Computed values

Formula	System	Functional	Remark	Result
Al2O3 on Si3N4 (both amorphous)	O atom (bonded to 4 Al at 1.80 to 1.98 Å; 2.4 Å into the amorphous Al2O3 from the interface) in a stack	HSE06 ΔSCF	atoms' shifts narrowly missed their lab check; one small model of the interface	E_B − ⟨E_B⟩ for O 1s (average taken inside the amorphous Al2O3) 0.51 eV
amorphous InGaZnO4	O atom (of a hydroxyl; neighbours Ga at 1.96 Å (which has 4 O), Zn at 2.16 Å (4 O), Ga at 2.17 Å (5 O); H at 0.984 Å; 0.98 Å from the defect) at interstitial H (charge -1; as a hydroxyl; nearest metals Zn at 2.3 Å, Ga at 2.3 Å, Ga at 2.5 Å, Ga at 2.6 Å and Zn at 2.9 Å)	HSE06 ΔSCF on r²SCAN geometries	a learned potential made the glass; it may ionize in a larger cell; metals trap two of the electrons, and in HSE06 such forms are almost never as stable as charge +1; without the cell's charged background, about 0.2 eV higher per unit of positive charge	core-electron binding energy shift ΔCEBE of O 1s from the O mean in the defect-free film 0.97 eV